DFT results

DFT (PBEsol) predicts that Hg₃K₂Ge₂S₈ (C2, monoclinic) (-3% [100] uniaxial strain) has a calculated smallest direct gap of 1.998 eV.

DFT (PBE) gives hcp Cu (remark: doubtful: it includes the strain energy of another functional's geometry) a total energy with respect to the face-centered cubic phase of 7.61 meV atom⁻¹.

r2SCAN meta-GGA predicts that VTaSe₅ (Cmcm, orthorhombic) (under 6 GPa pressure) has a calculated E_gap of 0.0 eV.

PBE0@PBE predicts that Hf₂ZrSr₃O₉ (P4/mmm, tetragonal) has a calculated E_gap of 6.2 eV.

DFT (PBE) gives Sn₂Ni₈ZrBa (Cmmm, orthorhombic) (-2.25% [100] uniaxial strain) an average volume per atom of 16 Å^3/atom.

DFT (PBE) gives HfZr2CN2 (P3m1) an E_form of -1.5 eV per atom.

DFT-LDA gives Cd2BiAsS6 (P-31m) (P-31m order with 33% unlike pairs) (remark: doubtful) an electronic density of states near the Fermi level (within about 0.4 eV) of 0.391 states/eV per atom.

SevenNet-0 (machine-learned potential) gives SiSn (P3m1) a lowest zone-center optical phonon frequency (negative if imaginary) of 51.99 cm^-1.

DFT (PBE) gives BaPbTi2O6 (Pmm2) (+3% biaxial strain in the (001) plane, other dimensions held) (remark: doubtful) a conduction-band effective mass of 0.77 m_0.

DFT (PBEsol) gives Pb₂Cu₂Th (P4/nmm, tetragonal) (keeping the ThCu₂Sn₂ lattice) an electronic density of states near the Fermi level (within about 0.2 eV) of 0.270 states/eV per atom.

DFT (PBEsol) gives Pb₂Co₃La (P6/mmm, hexagonal) (under 3 GPa pressure) (remark: doubtful) an electronic density of states near the Fermi level (within about 0.2 eV) of 0.627 states/eV per atom.

DFT (PBEsol) predicts that zinc-blende ZnSe (F4̄3m, cubic) (biaxially strained by -0.5% in the (001) plane) (remark: doubtful) has a static dielectric constant of 10. In the lab, unstrained ZnSe (F-43m) shows a static permittivity of 9.2 (300 K).